First-principles data

BiIn2Au2Sb (P-4m2, No. 115) (biaxially strained by +1% in the (001) plane) was studied in r²SCAN+SOC, where its electronic DOS in a window of about ±0.2 eV centered on the Fermi energy equals 0.366 states/eV per atom, its strain energy per atom equals 1.714 meV per atom and its mean biaxial stress (tension positive) equals 0.939 GPa. Ni6SbAs (Cmmm, No. 65) was studied in PET-OMat-S (machine-learned potential), where its lowest optical phonon frequency at Γ (imaginary shown as negative) equals -60.51 cm⁻¹. Within r²SCAN-L, YP2 (P6/mmm, No. 191) is found to have a heat of formation of -0.71 eV/atom. Al3Co2 (P-3m1, No. 164) was studied in HISS, where its theoretical band gap equals 0.00 eV.